DFT results

crystal; symmetry; functional; remark; result
LaAgSb2; P4/nmm; r2SCAN with spin–orbit coupling; The undoped crystal's own electrons and holes change the coefficient by 10 μV/K or more up to 10²¹ per cm³ at 300 K, up to 10²¹ at 600 K and up to 10²¹ at 900 K, and the second set's often at heavier doping and lower temperature too. Those values, of which some even have their sign reversed, hang on the overlap, and on giving electrons and holes the same relaxation time. r2SCAN can close a real gap; "thermoelectric power of the undoped crystal at room temperature with density-of-states scattering -34 μV/K; thermoelectric power of the undoped crystal at 600 K with density-of-states scattering -51 μV/K"
AsSeI; P21/c; HSE06 with spin–orbit coupling; -; thermoelectric power of the undoped crystal at 900 K with density-of-states scattering -867 μV/K